Q: What does HSE06 on r2SCAN geometries give for an In atom (bonded to 6 O; 2.62 Å from the defect) at an O vacancy holding two H (charge +2; as one H on metal and a hydroxyl; the missing O was bonded to 4 In; nearest metals In at 2.0 Å, In at 2.3 Å, In at 2.4 Å, In at 3.0 Å and In at 3.7 Å) in amorphous form of In2O3 (remark: such values missed their lab check, which had only other elements; a learned potential made the glass)?
A: The quadrupole coupling C_Q of ¹¹⁵In is -199 MHz.

Task: estimate the r2SCAN result for an In atom (with a share of the trapped electrons; neighbours O at 2.19, 2.25, 2.27, 2.31 and 2.34 Å; nearest metal In at 2.97 Å; 4.12 Å from the defect) at interstitial H (charge -1; as a hydroxyl; nearest metals In at 2.4 Å, In at 2.6 Å, In at 2.7 Å, In at 2.8 Å and Ga at 3.1 Å) in amorphous oxide of In and Ga in the atomic ratio 2:1 (remark: such values missed their lab check, which had only other elements; a learned potential made the glass; metals trap two of the electrons, and in HSE06 such forms are almost never as stable as charge +1; the sign means little, as η is near 1).
Answer: quadrupole coupling C_Q of ¹¹⁵In 155 MHz and field-gradient asymmetry η 0.78

Q: What does HSE06 on r2SCAN geometries give for an In atom (bonded to 5 O; 3.58 Å from the defect) at an O vacancy holding one H (charge -1; as H on metal; the missing O was bonded to 1 In and 2 Ga; nearest metals Ga at 1.9 Å, In at 2.5 Å, Ga at 2.7 Å, In at 3.0 Å and In at 3.6 Å) in a-InGaZnO (In:Ga:Zn = 1:2:1) (remark: such values missed their lab check, which had only other elements; a learned potential made the glass; metals trap two of the electrons, and in HSE06 such forms are almost never as stable as charge +1; includes a lasting rearrangement of the glass)?
A: The quadrupole coupling C_Q of ¹¹⁵In is -286 MHz.

Q: What does HSE06 on r2SCAN geometries give for an In atom (bonded to 5 O and 1 H; to 6 O without the defect; 1.95 Å from the defect) at an O vacancy holding one H (charge +1; as H on metal; the missing O was bonded to 2 In and 2 Zn; nearest metals Zn at 1.9 Å, In at 2.1 Å, In at 2.9 Å, Zn at 3.1 Å and Ga at 3.1 Å) in a-InGaZnO (In:Ga:Zn = 3:1:2) (remark: such values missed their lab check, which had only other elements; a learned potential made the glass)?
A: The quadrupole coupling C_Q of ¹¹⁵In is -180 MHz.